Simulation summary

An interstitial iron atom adjacent to substitutional gold in Si (charge 0, spin 3/2, about Cs symmetry) was studied in HSE06 hybrid DFT, where its spin population summed over all Au atoms equals -0.04 electrons, its spin population summed over all Fe atoms equals 2.92 electrons and its spin population summed over all Si atoms equals 0.12 electrons.